Simulation summary

| Formula | System | Theory | Remark | Fermi level position above the CBM (pristine host, same electron density, compensating jellium) [eV] |
|---|---|---|---|---|
| SnO2:Cl (P42/mnm, 1.56% of O sites, [Cl] = 8.6×10²⁰ cm⁻³) | periodic impurities in the neutral charge state, lattice vectors from r2SCAN before doping, defect point group C_2v, SOC off | HSE06 on r2SCAN geometries | not checked against measurements; another form is close in energy, and other methods may prefer it | 1.159 |
| sulfur-doped InAs (F-43m) with a dopant concentration of 6.6×10²⁰ atoms/cm³ (3.7% of the arsenic replaced) | periodically repeated neutral impurity, at the pure host's r2SCAN+rVV10 lattice constants, SOC not included | TASK on r2SCAN geometries | not checked against measurements; the sampled k-points may miss some valleys | 1.288 |